Simulation summary

Q: What does HISS give for a Si dangling bond (backed by three N) with added Cl near the interface of SiO2 on Si3N4 (2.0 Å into the amorphous Si3N4 from interface 1) (remark: one site in one model; shallow levels aren't counted; a lower structure may be missing)?
A: The stable charge across the gap of amorphous Si3N4 is 0.00 e.